crystal	symmetry	system	functional	result
cubic In4SbAs3	P-43m	-	PBE	cell volume per atom 31.3 Å^3/atom
monoclinic Ga2Al4As3Sb3	Cm	under biaxial strain of -0.75% in the (100) plane	PBEsol	electron effective mass 0.07 m₀
rhombohedral Ge3Si	R3m	-	MACE-MPA-0 (machine-learned potential)	ΔEf 0.01 eV atom⁻¹
orthorhombic LiAlS2	Pmmm	-	PBE	electron effective mass 0.52 m₀